First-principles data

| compound | symmetry | case | theory | E$_{vac}$ − E$_{CBM}$ [eV] |
|---|---|---|---|---|
| tetragonal ordered Ge$_{0.5}$Si$_{0.5}$O$_{2}$(100) slab | P$\bar{4}$2$_{1}$m | thickness t = 6.5 Å | PBEsol | 5.48 |